First-principles data

## PtF6/HCHO process for Pt, PtF6(g) + 3 HCHO(g) → Pt(s) + 3 CO(g) + 6 HF(g)
optB88-vdW//rev-vdW-DF2 results
remark: this method missed its lab check, putting depositions too far uphill
reaction energy (electronic): -7.16 eV
reaction free energy at 200 °C with each gas at 1 bar: -10.58 eV
reaction free energy at 300 °C with each gas at 1 bar: -11.27 eV
reaction free energy at 400 °C with each gas at 1 bar: -11.96 eV

## reaction MoH2Cp2(g) + 4 Si2Cl6(g) → MoSi2(s) + 6 SiCl4(g) + 14/3 C2H2(g) + 2/3 CH4(g)
optB88-vdW//rev-vdW-DF2 results
remark: this method missed its lab check, putting depositions too far uphill
reaction energy (electronic): 7.62 eV
reaction free energy at 200 °C with each gas at 1 bar: 2.76 eV
reaction free energy at 300 °C with each gas at 1 bar: 1.84 eV
reaction free energy at 400 °C with each gas at 1 bar: 0.92 eV

## the reaction Ni(tmeda)Cl2(g) + 4/7 N2O(g) → Ni(s) + 6/7 tmeda(g) + 2/7 HCN(g) + 4/7 CO(g) + 4/7 N2(g) + 2 HCl(g), tmeda: tetramethylethylenediamine
r2SCAN+rVV10//rev-vdW-DF2 results
remark: this method missed its lab check, putting depositions too far uphill
reaction energy (electronic): 1.61 eV
reaction free energy at 200 °C with each gas at 1 bar: -0.84 eV
reaction free energy at 300 °C with each gas at 1 bar: -1.28 eV
reaction free energy at 400 °C with each gas at 1 bar: -1.71 eV

## the reaction Zn(C2H5)2(g) + 1/4 [CuCl]4(g) → Cu(s) + Zn(C2H5)Cl(g) + 1/2 C2H4(g) + 1/2 C2H6(g)
r2SCAN+rVV10//rev-vdW-DF2 results
remark: this method missed its lab check, putting depositions too far uphill
reaction energy (electronic): -1.20 eV
reaction free energy at 200 °C with each gas at 1 bar: -1.65 eV
reaction free energy at 300 °C with each gas at 1 bar: -1.74 eV
reaction free energy at 400 °C with each gas at 1 bar: -1.82 eV

## the reaction HfF4(g) + 4/3 Si3H8(g) → HfSi2(s) + 2 SiF2(g) + 16/3 H2(g)
r2SCAN+rVV10//rev-vdW-DF2 results
remark: this method missed its lab check, putting depositions too far uphill
reaction energy (electronic): 2.52 eV
reaction free energy at 200 °C with each gas at 1 bar: -0.33 eV
reaction free energy at 300 °C with each gas at 1 bar: -0.87 eV
reaction free energy at 400 °C with each gas at 1 bar: -1.40 eV

## reaction HfCp2Cl2(g) + SiH3CH3(g) → HfSi(s) + 15/7 CpH(g) + 2/7 CH4(g) + 2 HCl(g)
r2SCAN+rVV10//rev-vdW-DF2 results
remark: this method missed its lab check, putting depositions too far uphill
reaction energy (electronic): 4.47 eV
reaction free energy at 200 °C with each gas at 1 bar: 2.79 eV
reaction free energy at 300 °C with each gas at 1 bar: 2.46 eV
reaction free energy at 400 °C with each gas at 1 bar: 2.13 eV

## the reaction Ru(hfac)2(CO)2(g) + 6 NH3(g) → Ru(s) + 6 HCN(g) + 6 CO(g) + H2(g) + 12 HF(g), hfac: hexafluoroacetylacetonate
optB88-vdW//rev-vdW-DF2 results
remark: this method missed its lab check, putting depositions too far uphill
reaction energy (electronic): 12.19 eV
reaction free energy at 200 °C with each gas at 1 bar: -2.90 eV
reaction free energy at 300 °C with each gas at 1 bar: -5.70 eV
reaction free energy at 400 °C with each gas at 1 bar: -8.49 eV

## the reaction CoCp2(g) + 2 SiH4(g) → CoSi2(s) + 2 CpH(g) + 3 H2(g)
RPBE//rev-vdW-DF2 results
remark: this method missed its lab check, putting depositions too far uphill
reaction energy (electronic): -1.81 eV
reaction free energy at 200 °C with each gas at 1 bar: -2.81 eV
reaction free energy at 300 °C with each gas at 1 bar: -3.02 eV
reaction free energy at 400 °C with each gas at 1 bar: -3.24 eV

## the reaction WCl5(g) + 5/4 Si2H6(g) → W(s) + 5/2 SiCl2(g) + 15/4 H2(g)
optB88-vdW//rev-vdW-DF2 results
remark: this method missed its lab check, putting depositions too far uphill
reaction energy (electronic): 0.28 eV
reaction free energy at 200 °C with each gas at 1 bar: -2.37 eV
reaction free energy at 300 °C with each gas at 1 bar: -2.86 eV
reaction free energy at 400 °C with each gas at 1 bar: -3.36 eV

## reaction MoH2Cp2(g) + 1/3 NH3(g) → Mo(s) + 1/4 CH2CHCCH(g) + 3 CH3CCH(g) + 1/6 N2(g)
optB88-vdW//rev-vdW-DF2 results
remark: this method missed its lab check, putting depositions too far uphill
reaction energy (electronic): 4.48 eV
reaction free energy at 200 °C with each gas at 1 bar: 2.31 eV
reaction free energy at 300 °C with each gas at 1 bar: 1.87 eV
reaction free energy at 400 °C with each gas at 1 bar: 1.44 eV

## formation of solid Rh and gaseous 4 POF3 + 9/2 O2 + 1/2 H2O from gas-phase RhH(PF3)4 + 9/2 O3
RPBE//rev-vdW-DF2 results
remark: this method missed its lab check, putting depositions too far uphill
reaction energy (electronic): -16.58 eV
reaction free energy at 200 °C with each gas at 1 bar: -18.71 eV
reaction free energy at 300 °C with each gas at 1 bar: -19.17 eV
reaction free energy at 400 °C with each gas at 1 bar: -19.61 eV

## the reaction CoCp(CO)2(g) + 6 O2(g) → Co(s) + 7 CO2(g) + 5/2 H2(g)
r2SCAN+rVV10//rev-vdW-DF2 results
remark: this method missed its lab check, putting depositions too far uphill
reaction energy (electronic): -24.76 eV
reaction free energy at 200 °C with each gas at 1 bar: -26.11 eV
reaction free energy at 300 °C with each gas at 1 bar: -26.34 eV
reaction free energy at 400 °C with each gas at 1 bar: -26.58 eV

## reaction ScCp3(g) + SiH3CH3(g) → ScSi(s) + 43/14 CpH(g) + 9/14 CH4(g)
RPBE//rev-vdW-DF2 results
remark: this method missed its lab check, putting depositions too far uphill
reaction energy (electronic): 0.95 eV
reaction free energy at 200 °C with each gas at 1 bar: -0.22 eV
reaction free energy at 300 °C with each gas at 1 bar: -0.48 eV
reaction free energy at 400 °C with each gas at 1 bar: -0.72 eV

## reaction Ni(EtCp)2(g) + 3/2 AlI3(g) → NiAl(s) + 1/2 AlI(g) + 7 C2H2(g) + 4 HI(g)
rev-vdW-DF2 results
remark: this method missed its lab check, putting depositions too far uphill
reaction energy (electronic): 19.41 eV
reaction free energy at 200 °C with each gas at 1 bar: 11.61 eV
reaction free energy at 300 °C with each gas at 1 bar: 10.22 eV
reaction free energy at 400 °C with each gas at 1 bar: 8.83 eV

## reaction 3 Ni(tmeda)Cl2(g) + 7 AlI3(g) → Ni3Al(s) + 6 AlClI2(g) + 3 tmeda(g) + 9/2 I2(g), tmeda: tetramethylethylenediamine
rev-vdW-DF2 results
remark: this method missed its lab check, putting depositions too far uphill
reaction energy (electronic): 2.47 eV
reaction free energy at 200 °C with each gas at 1 bar: -0.78 eV
reaction free energy at 300 °C with each gas at 1 bar: -1.37 eV
reaction free energy at 400 °C with each gas at 1 bar: -1.97 eV

## reaction ZrCpCl3(g) + 7/2 [AlI3]2(g) + 15/2 H2(g) → ZrAl3(s) + AlCp(g) + 3 AlClI2(g) + 15 HI(g)
rev-vdW-DF2 results
remark: this method missed its lab check, putting depositions too far uphill
reaction energy (electronic): 18.47 eV
reaction free energy at 200 °C with each gas at 1 bar: 12.65 eV
reaction free energy at 300 °C with each gas at 1 bar: 11.58 eV
reaction free energy at 400 °C with each gas at 1 bar: 10.53 eV

## the reaction Ni(iPr-amd)2(g) + 2 SiH4(g) → NiSi2(s) + 2 CH3CH(CH3)NCHCH3(g) + 2 CH3CHCH2(g) + H2(g) + 2 NH3(g), iPr-amd: N,N'-diisopropylacetamidinate
RPBE//rev-vdW-DF2 results
remark: this method missed its lab check, putting depositions too far uphill
reaction energy (electronic): -2.95 eV
reaction free energy at 200 °C with each gas at 1 bar: -6.07 eV
reaction free energy at 300 °C with each gas at 1 bar: -6.74 eV
reaction free energy at 400 °C with each gas at 1 bar: -7.41 eV

## reaction 2 Ni(CH2CHCH2)2(g) + 13/2 [AlH(CH3)2]2(g) → Ni2Al3(s) + 4 Al(CH2CHCH2)(CH3)2(g) + 6 Al(CH3)3(g) + 13/2 H2(g)
RPBE//rev-vdW-DF2 results
remark: this method missed its lab check, putting depositions too far uphill
reaction energy (electronic): -0.50 eV
reaction free energy at 200 °C with each gas at 1 bar: -6.30 eV
reaction free energy at 300 °C with each gas at 1 bar: -7.41 eV
reaction free energy at 400 °C with each gas at 1 bar: -8.54 eV

## reaction TiCpCl3(g) + 1/2 H2(g) + 7/2 SiH4(g) → TiSi2(s) + 3/2 SiCl2(g) + 5 CH4(g)
optB88-vdW//rev-vdW-DF2 results
remark: this method missed its lab check, putting depositions too far uphill
reaction energy (electronic): -2.97 eV
reaction free energy at 200 °C with each gas at 1 bar: -3.11 eV
reaction free energy at 300 °C with each gas at 1 bar: -3.31 eV
reaction free energy at 400 °C with each gas at 1 bar: -3.51 eV

## the reaction 5 Mo((CH3)3CN)2(N(CH3)2)2(g) + Si3H8(g) → Mo5Si3(s) + 10 CH3C(CH2)CH3(g) + 20 HCN(g) + 29 H2(g)
r2SCAN+rVV10//rev-vdW-DF2 results
remark: this method missed its lab check, putting depositions too far uphill
reaction energy (electronic): 44.71 eV
reaction free energy at 200 °C with each gas at 1 bar: 1.66 eV
reaction free energy at 300 °C with each gas at 1 bar: -5.74 eV
reaction free energy at 400 °C with each gas at 1 bar: -13.20 eV

## conversion of 5 TiF4 and 32 SiHCl3 gas molecules into one formula unit of solid Ti5Si3 plus 9 SiCl4, 20 SiCl3F and 16 H2 in the gas phase
optB88-vdW//rev-vdW-DF2 results
remark: this method missed its lab check, putting depositions too far uphill
reaction energy (electronic): -1.10 eV
reaction free energy at 200 °C with each gas at 1 bar: -3.80 eV
reaction free energy at 300 °C with each gas at 1 bar: -4.25 eV
reaction free energy at 400 °C with each gas at 1 bar: -4.73 eV

## reaction [CuI]3(g) → 3 CuI(s)
rev-vdW-DF2 results
remark: this method missed its lab check, putting depositions too far uphill
reaction energy (electronic): -1.63 eV
reaction free energy at 200 °C with each gas at 1 bar: -0.72 eV
reaction free energy at 300 °C with each gas at 1 bar: -0.54 eV
reaction free energy at 400 °C with each gas at 1 bar: -0.37 eV

## reaction Ni(CH2CHCH2)Cp(g) + SiCl4(g) + 3 H2(g) → NiSi(s) + CpH(g) + CH3CHCH2(g) + 4 HCl(g)
r2SCAN+rVV10//rev-vdW-DF2 results
remark: this method missed its lab check, putting depositions too far uphill
reaction energy (electronic): 1.20 eV
reaction free energy at 200 °C with each gas at 1 bar: 0.37 eV
reaction free energy at 300 °C with each gas at 1 bar: 0.17 eV
reaction free energy at 400 °C with each gas at 1 bar: -0.03 eV

## reaction Ti(N(CH3)2)3Cp(g) + SiCl4(g) + 8 H2(g) → TiSi(s) + 3 HCN(g) + 8 CH4(g) + 4 HCl(g)
r2SCAN+rVV10//rev-vdW-DF2 results
remark: this method missed its lab check, putting depositions too far uphill
reaction energy (electronic): 1.58 eV
reaction free energy at 200 °C with each gas at 1 bar: -2.17 eV
reaction free energy at 300 °C with each gas at 1 bar: -3.03 eV
reaction free energy at 400 °C with each gas at 1 bar: -3.86 eV